{"compound": "AuKCl₄", "space_group": "No. 14", "method": "HSE", "calculated bandgap [eV]": 2.56}
{"compound": "UPb₂Tl₂Se₆", "space_group": "No. 12", "method": "r2SCAN+rVV10", "calculated bandgap [eV]": 0.95}
{"compound": "ZnLiCsS₂", "space_group": "No. 119", "method": "r²SCAN", "calculated bandgap [eV]": 3.18}
{"compound": "Co₃HoB₂", "space_group": "No. 191", "method": "r²SCAN", "remark": "4f levels left out", "calculated bandgap [eV]": 0.00}
{"compound": "FeLaF₆", "space_group": "No. 225", "method": "HSE", "calculated bandgap [eV]": 5.49}
{"compound": "Zn₂Rh₅U", "space_group": "No. 139", "method": "r²SCAN", "calculated bandgap [eV]": 0.00}
{"compound": "HgV4O10", "space_group": "C2/m", "method": "HSE", "calculated bandgap [eV]": 0.00}
{"compound": "Cr₂LaSr₃O₈", "space_group": "No. 38", "method": "HSE", "calculated bandgap [eV]": 1.90}
{"compound": "NpPdNi₂O₈", "space_group": "No. 65", "method": "HSE", "calculated bandgap [eV]": 0.47}
{"compound": "RhZn₂F₈", "space_group": "No. 12", "method": "HSE", "calculated bandgap [eV]": 2.19}
{"compound": "Lu2MnSe4", "space_group": "Fd-3m", "method": "HSE", "calculated bandgap [eV]": 2.13}
{"compound": "In₆Cs₂Ge₃Te₁₄", "space_group": "No. 164", "method": "HSE", "calculated bandgap [eV]": 1.14}
{"compound": "ordered W₀.₇₅Mo₀.₂₅Te₀.₅Se₁.₅", "space_group": "No. 187", "method": "HSE", "calculated bandgap [eV]": 0.88}
{"compound": "PdLa₂Ge₃", "space_group": "No. 44", "method": "r²SCAN", "calculated bandgap [eV]": 0.00}
{"compound": "RuPb₂Cl₈", "space_group": "No. 12", "method": "r2SCAN+rVV10", "calculated bandgap [eV]": 0.60}
{"compound": "ordered CaNi₂As₀.₅P₁.₅", "space_group": "No. 115", "method": "HSE", "calculated bandgap [eV]": 0.00}
{"compound": "Y₃CeK₃Se₈", "space_group": "No. 166", "method": "HSE", "calculated bandgap [eV]": 2.01}
{"compound": "ThCoGeN", "space_group": "P4/nmm", "method": "r²SCAN", "calculated bandgap [eV]": 0.00}
{"compound": "GaRh₃Ca₂Ge₄", "space_group": "No. 115", "method": "HSE", "calculated bandgap [eV]": 0.00}
{"compound": "MnCdPoO₆", "space_group": "No. 163", "method": "HSE", "calculated bandgap [eV]": 2.54}
{"compound": "NiAg₃Cl₆", "space_group": "No. 148", "method": "r2SCAN+U", "calculated bandgap [eV]": 0.00}
{"compound": "Sc₂YP₃", "space_group": "No. 164", "method": "HSE", "calculated bandgap [eV]": 0.00}
{"compound": "Nb₃FeSe₁₀", "space_group": "No. 6", "method": "HSE", "calculated bandgap [eV]": 0.00}
{"compound": "TaOI2Br", "space_group": "C2/m", "method": "HSE", "calculated bandgap [eV]": 1.97}